Simulation summary

* BiAsSe (C2/m), at 2 GPa: HSE06+D3(BJ) cell volume per atom 25.0 Å^3/atom